Relaxed structures from a DFT study of the reaction N-H* + WF6 → N-WF5* + HF (first ligand exchange) on GaN(10-10), with one NH2 on each top Ga and one H on each top N

They can include metastable forms, forms that only their symmetry keeps from distorting, and reference structures, such as a clean host or a free molecule. Many lattices were held, and may come from another functional. Learned potentials proposed many of the starting structures, and made any amorphous part.

A slab (5 F, 48 Ga, 35 H, 60 N and 1 W atoms), relaxed in r2SCAN+rVV10 with the first 72 atoms held:
149
Lattice="10.8451 0 0 -4.9375 9.0948 0 0 0 30" pbc="T T F"
H 2.153 0.94 6
H 4.947 2.454 6.001
H 7.739 3.969 6
H -0.313 5.485 6.001
H 2.476 7.003 6
H 5.271 8.517 6.001
H 4.32 0.944 6.148
H 7.113 2.458 6.148
H -0.94 3.975 6.149
H 1.854 5.49 6.149
H 4.644 7.007 6.148
H -3.407 8.523 6.148
N 1.445 0.383 6.471
N 4.237 1.899 6.471
N 7.03 3.414 6.471
N -1.023 4.93 6.472
N 1.769 6.446 6.472
N 4.561 7.962 6.471
H 8.385 1.216 7.479
H 0.332 2.733 7.479
H 3.125 4.248 7.479
H 5.918 5.764 7.479
H -2.135 7.279 7.479
H 0.656 8.796 7.479
Ga 1.394 0.711 8.309
Ga 4.186 2.227 8.309
Ga 6.979 3.743 8.309
Ga -1.074 5.258 8.309
Ga 1.718 6.775 8.31
Ga 4.51 8.29 8.309
N 8.537 0.934 8.448
N 0.484 2.45 8.448
N 3.276 3.966 8.448
N 6.068 5.481 8.448
N -1.985 6.997 8.448
N 0.807 8.513 8.448
Ga 6.809 0.778 9.312
N 3.084 0.95 9.274
Ga -1.244 2.294 9.312
N 5.876 2.466 9.274
Ga 1.548 3.81 9.312
N 8.668 3.982 9.274
Ga 4.341 5.326 9.312
N 0.615 5.498 9.275
Ga -3.712 6.841 9.312
N 3.407 7.013 9.274
Ga -0.92 8.357 9.312
N 6.199 8.529 9.274
N 7.122 0.198 11.127
Ga 2.79 1.514 11.105
N -0.93 1.714 11.127
Ga 5.582 3.03 11.106
N 1.862 3.23 11.127
Ga 8.374 4.546 11.106
N 4.654 4.745 11.127
Ga 0.321 6.062 11.106
N -3.399 6.261 11.127
Ga 3.113 7.577 11.106
N -0.607 7.777 11.128
Ga 5.905 9.093 11.105
Ga 5.421 0.001 12.048
N 1.697 0.198 12.031
Ga 8.213 1.517 12.047
N 4.489 1.714 12.031
Ga 0.16 3.033 12.048
N 7.282 3.229 12.032
Ga 2.952 4.549 12.048
N -0.771 4.745 12.031
Ga 5.745 6.064 12.048
N 2.021 6.261 12.031
Ga -2.309 7.58 12.048
N 4.813 7.777 12.031
Ga 1.396 0.76 13.864
N 8.517 0.954 13.884
Ga 4.187 2.277 13.867
N 0.462 2.472 13.879
Ga 6.982 3.788 13.867
N 3.256 3.988 13.876
Ga -1.074 5.304 13.868
N 6.051 5.501 13.877
Ga 1.716 6.823 13.867
N -2.005 7.017 13.878
Ga 4.512 8.335 13.866
N 0.785 8.535 13.884
Ga 6.82 0.753 14.806
N 3.097 0.956 14.791
Ga 9.61 2.272 14.811
N 5.892 2.466 14.791
Ga 1.554 3.793 14.801
N -2.163 3.986 14.796
Ga 4.35 5.306 14.801
N 0.622 5.509 14.799
Ga 7.139 6.82 14.804
N 3.414 7.02 14.787
Ga -0.92 8.333 14.802
N -4.631 8.537 14.782
Ga 10.836 0.012 16.607
Ga 2.768 1.542 16.608
N 9.907 1.71 16.644
Ga 5.583 3.058 16.609
N 1.85 3.235 16.624
Ga 8.361 4.561 16.618
N 4.652 4.741 16.621
Ga 0.312 6.081 16.623
N -3.398 6.259 16.628
Ga 3.117 7.578 16.619
N -0.623 7.778 16.648
N 7.113 0.186 16.657
N 4.845 7.73 17.445
Ga 5.407 0.003 17.533
N 1.706 0.189 17.488
N 4.497 1.704 17.491
N 7.301 3.196 17.502
N -0.76 4.727 17.501
N 2.038 6.223 17.489
Ga 8.23 1.487 17.612
Ga 0.177 2.995 17.607
Ga 2.977 4.495 17.596
Ga 5.763 6.009 17.61
Ga -2.333 7.556 17.603
H 1.506 0.553 18.43
H 4.319 2.105 18.424
H 7.128 3.586 18.44
H 4.711 8.029 18.412
H -0.919 5.018 18.467
H 1.975 6.511 18.467
N 0.543 2.407 19.348
N 3.338 3.841 19.321
N 6.171 5.349 19.317
N 8.478 0.896 19.373
N -1.99 7.216 19.437
N 0.504 8.582 19.449
H 2.618 3.191 19.632
H 5.463 4.685 19.627
H -0.356 7.992 19.627
H -0.201 1.814 19.706
H -2.282 6.281 19.715
H 1.342 8.053 19.716
H 0.633 3.152 20.034
H 3.417 4.558 20.038
H 6.19 6.08 20.026
F 3.034 7.446 19.952
H -2.576 7.825 20.01
H 5.435 0.279 20.091
F 5.566 8.427 20.147
W 3.858 9.031 20.824
F 7.138 0.211 21.667
F 9.645 1.227 21.854
F 4.225 7.683 22.158

A slab (5 F, 48 Ga, 35 H, 60 N and 1 W atoms), relaxed in r2SCAN+rVV10 with the first 72 atoms held:
149
Lattice="10.8451 0 0 -4.9375 9.0948 0 0 0 30" pbc="T T F"
H 2.153 0.94 6
H 4.947 2.454 6.001
H 7.739 3.969 6
H -0.313 5.485 6.001
H 2.476 7.003 6
H 5.271 8.517 6.001
H 4.32 0.944 6.148
H 7.113 2.458 6.148
H -0.94 3.975 6.149
H 1.854 5.49 6.149
H 4.644 7.007 6.148
H -3.407 8.523 6.148
N 1.445 0.383 6.471
N 4.237 1.899 6.471
N 7.03 3.414 6.471
N -1.023 4.93 6.472
N 1.769 6.446 6.472
N 4.561 7.962 6.471
H 8.385 1.216 7.479
H 0.332 2.733 7.479
H 3.125 4.248 7.479
H 5.918 5.764 7.479
H -2.135 7.279 7.479
H 0.656 8.796 7.479
Ga 1.394 0.711 8.309
Ga 4.186 2.227 8.309
Ga 6.979 3.743 8.309
Ga -1.074 5.258 8.309
Ga 1.718 6.775 8.31
Ga 4.51 8.29 8.309
N 8.537 0.934 8.448
N 0.484 2.45 8.448
N 3.276 3.966 8.448
N 6.068 5.481 8.448
N -1.985 6.997 8.448
N 0.807 8.513 8.448
Ga 6.809 0.778 9.312
N 3.084 0.95 9.274
Ga -1.244 2.294 9.312
N 5.876 2.466 9.274
Ga 1.548 3.81 9.312
N 8.668 3.982 9.274
Ga 4.341 5.326 9.312
N 0.615 5.498 9.275
Ga -3.712 6.841 9.312
N 3.407 7.013 9.274
Ga -0.92 8.357 9.312
N 6.199 8.529 9.274
N 7.122 0.198 11.127
Ga 2.79 1.514 11.105
N -0.93 1.714 11.127
Ga 5.582 3.03 11.106
N 1.862 3.23 11.127
Ga 8.374 4.546 11.106
N 4.654 4.745 11.127
Ga 0.321 6.062 11.106
N -3.399 6.261 11.127
Ga 3.113 7.577 11.106
N -0.607 7.777 11.128
Ga 5.905 9.093 11.105
Ga 5.421 0.001 12.048
N 1.697 0.198 12.031
Ga 8.213 1.517 12.047
N 4.489 1.714 12.031
Ga 0.16 3.033 12.048
N 7.282 3.229 12.032
Ga 2.952 4.549 12.048
N -0.771 4.745 12.031
Ga 5.745 6.064 12.048
N 2.021 6.261 12.031
Ga -2.309 7.58 12.048
N 4.813 7.777 12.031
Ga 1.395 0.757 13.864
N 8.518 0.955 13.882
Ga 4.186 2.276 13.866
N 0.464 2.472 13.878
Ga 6.98 3.79 13.867
N 3.256 3.988 13.875
Ga -1.075 5.304 13.869
N 6.053 5.504 13.879
Ga 1.713 6.822 13.867
N -2.004 7.017 13.882
Ga 4.511 8.334 13.866
N 0.784 8.535 13.884
Ga 6.821 0.755 14.803
N 3.097 0.953 14.786
Ga -1.234 2.274 14.808
N 5.89 2.467 14.79
Ga 1.556 3.793 14.801
N 8.679 3.987 14.798
Ga 4.348 5.309 14.797
N 0.621 5.508 14.803
Ga -3.703 6.821 14.811
N 3.41 7.02 14.787
Ga -0.917 8.332 14.807
N -4.633 8.534 14.781
Ga -0.01 0.017 16.607
Ga 2.763 1.538 16.603
N 9.908 1.718 16.635
Ga 5.577 3.063 16.605
N 1.862 3.242 16.622
Ga 8.364 4.555 16.621
N 4.66 4.751 16.616
Ga 0.313 6.071 16.63
N -3.385 6.258 16.645
Ga 3.109 7.58 16.618
N 7.115 0.192 16.653
N -0.612 7.775 16.658
N 4.833 7.738 17.437
Ga 5.414 0.017 17.531
N 1.706 0.179 17.479
N 4.49 1.71 17.481
N 7.291 3.201 17.503
N -0.757 4.708 17.507
N 2.034 6.222 17.498
Ga 8.235 1.495 17.604
Ga 0.202 2.976 17.612
Ga 2.992 4.503 17.598
Ga 5.764 6.031 17.601
Ga -2.318 7.569 17.611
H 1.461 0.58 18.404
H 4.252 2.073 18.416
H 7.067 3.549 18.445
H 4.711 8.037 18.406
H -0.908 4.981 18.479
H 1.98 6.521 18.474
N 0.649 2.307 19.283
N 3.395 3.858 19.317
N 6.085 5.399 19.344
N 8.505 0.946 19.367
N -1.953 7.342 19.463
N 0.541 8.694 19.465
H 4.355 4.1 19.563
H 1.491 2.687 19.701
H 6.974 5.765 19.677
H 1.335 8.107 19.744
H -0.371 8.202 19.675
H -1.801 6.41 19.833
H -0.066 2.194 19.992
H 5.412 5.787 20.006
F 3.048 7.507 19.954
H -2.695 7.748 20.031
H 5.559 0.423 20.06
H 2.825 4.247 20.064
F 5.582 8.432 20.132
W 3.907 9.085 20.813
F 7.2 0.293 21.678
F 9.725 1.279 21.825
F 4.247 7.735 22.158

A slab (5 F, 48 Ga, 35 H, 60 N and 1 W atoms), relaxed in r2SCAN+rVV10 with the first 72 atoms held:
149
Lattice="10.8451 0 0 -4.9375 9.0948 0 0 0 30" pbc="T T F"
H 2.153 0.94 6
H 4.947 2.454 6.001
H 7.739 3.969 6
H -0.313 5.485 6.001
H 2.476 7.003 6
H 5.271 8.517 6.001
H 4.32 0.944 6.148
H 7.113 2.458 6.148
H -0.94 3.975 6.149
H 1.854 5.49 6.149
H 4.644 7.007 6.148
H -3.407 8.523 6.148
N 1.445 0.383 6.471
N 4.237 1.899 6.471
N 7.03 3.414 6.471
N -1.023 4.93 6.472
N 1.769 6.446 6.472
N 4.561 7.962 6.471
H 8.385 1.216 7.479
H 0.332 2.733 7.479
H 3.125 4.248 7.479
H 5.918 5.764 7.479
H -2.135 7.279 7.479
H 0.656 8.796 7.479
Ga 1.394 0.711 8.309
Ga 4.186 2.227 8.309
Ga 6.979 3.743 8.309
Ga -1.074 5.258 8.309
Ga 1.718 6.775 8.31
Ga 4.51 8.29 8.309
N 8.537 0.934 8.448
N 0.484 2.45 8.448
N 3.276 3.966 8.448
N 6.068 5.481 8.448
N -1.985 6.997 8.448
N 0.807 8.513 8.448
Ga 6.809 0.778 9.312
N 3.084 0.95 9.274
Ga -1.244 2.294 9.312
N 5.876 2.466 9.274
Ga 1.548 3.81 9.312
N 8.668 3.982 9.274
Ga 4.341 5.326 9.312
N 0.615 5.498 9.275
Ga -3.712 6.841 9.312
N 3.407 7.013 9.274
Ga -0.92 8.357 9.312
N 6.199 8.529 9.274
N 7.122 0.198 11.127
Ga 2.79 1.514 11.105
N -0.93 1.714 11.127
Ga 5.582 3.03 11.106
N 1.862 3.23 11.127
Ga 8.374 4.546 11.106
N 4.654 4.745 11.127
Ga 0.321 6.062 11.106
N -3.399 6.261 11.127
Ga 3.113 7.577 11.106
N -0.607 7.777 11.128
Ga 5.905 9.093 11.105
Ga 5.421 0.001 12.048
N 1.697 0.198 12.031
Ga 8.213 1.517 12.047
N 4.489 1.714 12.031
Ga 0.16 3.033 12.048
N 7.282 3.229 12.032
Ga 2.952 4.549 12.048
N -0.771 4.745 12.031
Ga 5.745 6.064 12.048
N 2.021 6.261 12.031
Ga -2.309 7.58 12.048
N 4.813 7.777 12.031
Ga 1.395 0.76 13.864
N 8.517 0.954 13.884
Ga 4.187 2.277 13.867
N 0.462 2.472 13.88
Ga 6.981 3.788 13.867
N 3.256 3.988 13.877
Ga -1.075 5.303 13.867
N 6.051 5.502 13.877
Ga 1.716 6.822 13.867
N -2.004 7.017 13.878
Ga 4.512 8.335 13.866
N 0.785 8.534 13.884
Ga 6.82 0.752 14.806
N 3.097 0.955 14.791
Ga 9.61 2.272 14.811
N 5.892 2.466 14.791
Ga 1.554 3.793 14.802
N -2.164 3.986 14.795
Ga 4.35 5.307 14.802
N 0.622 5.508 14.8
Ga 7.139 6.821 14.804
N 3.414 7.02 14.788
Ga -0.919 8.332 14.802
N -4.631 8.537 14.783
Ga 10.835 0.012 16.607
Ga 2.767 1.541 16.607
N 9.906 1.711 16.644
Ga 5.582 3.057 16.609
N 1.85 3.234 16.624
Ga 8.361 4.561 16.617
N 4.653 4.741 16.621
Ga 0.312 6.079 16.624
N -3.398 6.259 16.628
Ga 3.117 7.579 16.619
N -0.624 7.777 16.648
N 7.111 0.186 16.657
N 4.845 7.73 17.445
Ga 5.406 0.002 17.535
N 1.705 0.189 17.488
N 4.496 1.704 17.491
N 7.3 3.197 17.501
N -0.76 4.726 17.502
N 2.038 6.223 17.489
Ga 8.228 1.488 17.612
Ga 0.178 2.994 17.608
Ga 2.978 4.494 17.595
Ga 5.763 6.009 17.61
Ga -2.333 7.556 17.602
H 1.505 0.554 18.43
H 4.318 2.105 18.424
H 7.128 3.586 18.439
H 4.713 8.028 18.413
H -0.921 5.017 18.468
H 1.975 6.509 18.468
N 0.545 2.398 19.345
N 3.341 3.841 19.32
N 6.173 5.355 19.318
N 8.473 0.897 19.373
N -1.988 7.216 19.437
N 0.503 8.579 19.449
H 2.623 3.192 19.635
H 5.47 4.687 19.629
H -0.356 7.986 19.626
H -0.203 1.807 19.7
H -2.285 6.283 19.718
H 1.343 8.052 19.717
H 0.64 3.137 20.037
H 3.424 4.559 20.035
H 6.186 6.088 20.024
F 3.033 7.445 19.958
H -2.568 7.829 20.01
H 5.431 0.276 20.092
F 5.56 8.425 20.147
W 3.854 9.033 20.825
F 7.133 0.215 21.665
F 9.639 1.234 21.85
F 4.225 7.694 22.167

A slab (5 F, 48 Ga, 35 H, 60 N and 1 W atoms), relaxed in r2SCAN+rVV10 with the first 72 atoms held:
149
Lattice="10.8451 0 0 -4.9375 9.0948 0 0 0 30" pbc="T T F"
H 2.153 0.94 6
H 4.947 2.454 6.001
H 7.739 3.969 6
H -0.313 5.485 6.001
H 2.476 7.002 6
H 5.27 8.517 6.001
H 4.32 0.944 6.148
H 7.113 2.458 6.148
H -0.94 3.975 6.149
H 1.854 5.49 6.149
H 4.644 7.007 6.148
H -3.407 8.523 6.148
N 1.445 0.383 6.471
N 4.237 1.899 6.471
N 7.03 3.414 6.471
N -1.023 4.93 6.472
N 1.769 6.446 6.472
N 4.561 7.962 6.471
H 8.385 1.216 7.479
H 0.332 2.733 7.479
H 3.125 4.248 7.479
H 5.918 5.764 7.479
H -2.136 7.279 7.479
H 0.656 8.796 7.479
Ga 1.394 0.711 8.309
Ga 4.186 2.227 8.309
Ga 6.978 3.742 8.309
Ga -1.074 5.258 8.31
Ga 1.718 6.775 8.31
Ga 4.51 8.29 8.309
N 8.537 0.934 8.448
N 0.484 2.45 8.448
N 3.276 3.966 8.448
N 6.068 5.481 8.448
N -1.985 6.997 8.448
N 0.807 8.513 8.448
Ga 6.809 0.778 9.312
N 3.084 0.95 9.274
Ga -1.244 2.294 9.312
N 5.876 2.466 9.274
Ga 1.548 3.81 9.312
N 8.668 3.982 9.274
Ga 4.341 5.326 9.312
N 0.615 5.498 9.275
Ga -3.712 6.842 9.312
N 3.407 7.013 9.274
Ga -0.92 8.357 9.312
N 6.199 8.529 9.274
N 7.122 0.198 11.128
Ga 2.79 1.514 11.105
N -0.93 1.714 11.127
Ga 5.582 3.03 11.106
N 1.862 3.23 11.127
Ga 8.374 4.546 11.106
N 4.654 4.746 11.127
Ga 0.321 6.062 11.106
N -3.399 6.261 11.127
Ga 3.113 7.577 11.106
N -0.607 7.777 11.128
Ga 5.905 9.093 11.105
Ga 5.421 0.001 12.048
N 1.697 0.198 12.031
Ga 8.213 1.517 12.047
N 4.49 1.714 12.031
Ga 0.16 3.033 12.048
N 7.282 3.229 12.032
Ga 2.952 4.549 12.048
N -0.771 4.745 12.031
Ga 5.744 6.064 12.048
N 2.021 6.261 12.031
Ga -2.309 7.58 12.048
N 4.813 7.777 12.031
Ga 1.396 0.76 13.863
N 8.517 0.954 13.884
Ga 4.186 2.277 13.867
N 0.462 2.472 13.88
Ga 6.982 3.788 13.867
N 3.255 3.988 13.876
Ga -1.075 5.303 13.867
N 6.051 5.501 13.877
Ga 1.715 6.823 13.866
N -2.004 7.017 13.878
Ga 4.512 8.335 13.866
N 0.784 8.535 13.884
Ga 6.82 0.753 14.806
N 3.096 0.956 14.791
Ga 9.61 2.271 14.812
N 5.891 2.466 14.792
Ga 1.554 3.793 14.8
N -2.163 3.986 14.796
Ga 4.35 5.306 14.8
N 0.622 5.509 14.799
Ga 7.14 6.82 14.803
N 3.413 7.02 14.787
Ga -0.92 8.334 14.802
N -4.631 8.537 14.782
Ga 10.837 0.012 16.607
Ga 2.768 1.545 16.608
N 9.907 1.709 16.645
Ga 5.58 3.059 16.61
N 1.849 3.236 16.623
Ga 8.361 4.562 16.618
N 4.651 4.742 16.62
Ga 0.312 6.08 16.623
N -3.397 6.26 16.628
Ga 3.117 7.579 16.618
N -0.623 7.778 16.648
N 7.112 0.186 16.657
N 4.845 7.73 17.443
Ga 5.407 0.003 17.533
N 1.707 0.19 17.488
N 4.497 1.705 17.493
N 7.299 3.199 17.5
N -0.76 4.727 17.503
N 2.038 6.224 17.488
Ga 8.228 1.49 17.611
Ga 0.177 2.994 17.609
Ga 2.977 4.496 17.596
Ga 5.763 6.01 17.609
Ga -2.332 7.557 17.602
H 1.511 0.55 18.431
H 4.316 2.108 18.424
H 7.127 3.586 18.439
H 4.713 8.028 18.412
H -0.92 5.021 18.468
H 1.975 6.512 18.467
N 0.553 2.41 19.349
N 3.336 3.838 19.319
N 6.17 5.356 19.318
N 8.461 0.905 19.375
N -1.989 7.208 19.434
N 0.504 8.576 19.447
H 2.606 3.196 19.627
H 5.466 4.689 19.629
H -0.351 7.979 19.623
H -0.164 1.778 19.695
H -2.301 6.277 19.708
H 1.347 8.054 19.713
H 0.597 3.152 20.043
H 3.422 4.553 20.037
H 6.184 6.089 20.025
F 3.042 7.451 19.951
H -2.561 7.825 20.012
H 5.426 0.272 20.091
F 5.568 8.459 20.13
W 3.855 9.04 20.822
F 7.137 0.202 21.673
F 9.63 1.245 21.851
F 4.255 7.691 22.147

A slab (5 F, 48 Ga, 35 H, 60 N and 1 W atoms), relaxed in r2SCAN+rVV10 with the first 72 atoms held:
149
Lattice="10.8451 0 0 -4.9375 9.0948 0 0 0 30" pbc="T T F"
H 2.153 0.94 6
H 4.947 2.454 6.001
H 7.739 3.969 6
H -0.313 5.485 6.001
H 2.476 7.002 6
H 5.27 8.517 6.001
H 4.32 0.944 6.148
H 7.113 2.458 6.148
H -0.94 3.975 6.149
H 1.854 5.49 6.149
H 4.644 7.007 6.148
H -3.407 8.523 6.148
N 1.445 0.383 6.471
N 4.237 1.899 6.471
N 7.03 3.414 6.471
N -1.023 4.93 6.472
N 1.769 6.446 6.472
N 4.561 7.962 6.471
H 8.385 1.216 7.479
H 0.332 2.733 7.479
H 3.125 4.248 7.479
H 5.918 5.764 7.479
H -2.136 7.279 7.479
H 0.656 8.796 7.479
Ga 1.394 0.711 8.309
Ga 4.186 2.227 8.309
Ga 6.978 3.742 8.309
Ga -1.074 5.258 8.31
Ga 1.718 6.775 8.31
Ga 4.51 8.29 8.309
N 8.537 0.934 8.448
N 0.484 2.45 8.448
N 3.276 3.966 8.448
N 6.068 5.481 8.448
N -1.985 6.997 8.448
N 0.807 8.513 8.448
Ga 6.809 0.778 9.312
N 3.084 0.95 9.274
Ga -1.244 2.294 9.312
N 5.876 2.466 9.274
Ga 1.548 3.81 9.312
N 8.668 3.982 9.274
Ga 4.341 5.326 9.312
N 0.615 5.498 9.275
Ga -3.712 6.842 9.312
N 3.407 7.013 9.274
Ga -0.92 8.357 9.312
N 6.199 8.529 9.274
N 7.122 0.198 11.128
Ga 2.79 1.514 11.105
N -0.93 1.714 11.127
Ga 5.582 3.03 11.106
N 1.862 3.23 11.127
Ga 8.374 4.546 11.106
N 4.654 4.746 11.127
Ga 0.321 6.062 11.106
N -3.399 6.261 11.127
Ga 3.113 7.577 11.106
N -0.607 7.777 11.128
Ga 5.905 9.093 11.105
Ga 5.421 0.001 12.048
N 1.697 0.198 12.031
Ga 8.213 1.517 12.047
N 4.49 1.714 12.031
Ga 0.16 3.033 12.048
N 7.282 3.229 12.032
Ga 2.952 4.549 12.048
N -0.771 4.745 12.031
Ga 5.744 6.064 12.048
N 2.021 6.261 12.031
Ga -2.309 7.58 12.048
N 4.813 7.777 12.031
Ga 1.396 0.761 13.864
N 8.517 0.954 13.884
Ga 4.187 2.277 13.867
N 0.462 2.473 13.88
Ga 6.982 3.788 13.868
N 3.256 3.988 13.876
Ga -1.074 5.304 13.867
N 6.051 5.502 13.877
Ga 1.715 6.824 13.866
N -2.004 7.017 13.877
Ga 4.512 8.335 13.866
N 0.785 8.535 13.883
Ga 6.82 0.753 14.806
N 3.097 0.957 14.792
Ga 9.611 2.272 14.812
N 5.892 2.467 14.792
Ga 1.554 3.794 14.801
N -2.163 3.986 14.796
Ga 4.35 5.307 14.801
N 0.622 5.509 14.798
Ga 7.139 6.821 14.803
N 3.414 7.02 14.786
Ga -0.92 8.334 14.801
N -4.631 8.538 14.782
Ga 10.835 0.012 16.607
Ga 2.768 1.546 16.608
N 9.906 1.71 16.646
Ga 5.58 3.059 16.609
N 1.848 3.237 16.623
Ga 8.362 4.562 16.617
N 4.653 4.742 16.62
Ga 0.312 6.08 16.622
N -3.397 6.26 16.627
Ga 3.116 7.578 16.619
N -0.624 7.778 16.646
N 7.112 0.186 16.656
N 4.844 7.731 17.444
Ga 5.407 0.003 17.533
N 1.707 0.191 17.488
N 4.497 1.704 17.494
N 7.299 3.2 17.498
N -0.76 4.727 17.504
N 2.037 6.224 17.488
Ga 8.226 1.489 17.611
Ga 0.176 2.996 17.611
Ga 2.977 4.495 17.597
Ga 5.762 6.012 17.608
Ga -2.331 7.556 17.6
H 1.516 0.544 18.434
H 4.314 2.108 18.425
H 7.131 3.582 18.439
H 4.712 8.027 18.412
H -0.923 5.026 18.468
H 1.973 6.509 18.467
N 3.336 3.833 19.317
N 6.172 5.372 19.323
N 8.438 0.915 19.381
N 0.565 2.425 19.354
N -1.984 7.194 19.429
N 0.509 8.57 19.447
H 2.587 3.214 19.627
H 5.48 4.693 19.635
H -0.337 7.961 19.622
H -0.094 1.724 19.681
H -2.331 6.274 19.698
H 1.36 8.061 19.712
F 3.051 7.457 19.948
H 3.442 4.55 20.031
H 6.168 6.108 20.026
H -2.531 7.828 20.013
H 5.418 0.265 20.092
H 0.525 3.16 20.055
F 5.575 8.514 20.106
W 3.852 9.051 20.822
F 7.141 0.176 21.695
F 9.607 1.261 21.86
F 4.308 7.688 22.114
